Computed values

KLaSn2Se6 in P4/mmm was studied in WC (remark: doubtful: it includes the strain energy of another functional's geometry), where its E_f equals -0.83 eV per atom.
Within PBE+U, Gd3WC7 in Cmcm is found to have an E_f of 0.42 eV per atom.
Sc2Cr2Fe2O9 in Pbam was studied in PBE+U, where its E_f equals -2.44 eV per atom.
Within DFT (PBE), Ba5HoNi3Ag3 in Pmc2_1 is found to have an E_f of -0.09 eV per atom.
HfSi5C3Ge3 in Pm was studied in PET-OMat-S (machine-learned potential), where its E_f equals 0.24 eV per atom.
Within DFT (PBE), Mg2Zn3O5 in R3m is found to have an E_f of -1.92 eV per atom.
CuSnO2 in P4mm was studied in r2SCAN+rVV10, where its E_f equals -0.97 eV per atom.
Within SCAN, MnFeNi6 in P4/mmm (remark: doubtful: it includes the strain energy of another functional's geometry) is found to have an E_f of -0.19 eV per atom.
Ga2Al2AsSb3 in Pm was studied in MACE-MPA-0 (machine-learned potential), where its E_f equals -0.21 eV per atom.
Within DFT (LDA), VTaO4 in Cmmm is found to have an E_f of -2.88 eV per atom.
Within DFT (PBE), In3SbSeTe5 in Cm is found to have an E_f of -0.27 eV per atom.
Within DFT (PBE), FePtPdNi in Pmmm (remark: doubtful: it includes the strain energy of another functional's geometry) is found to have an E_f of -0.14 eV per atom.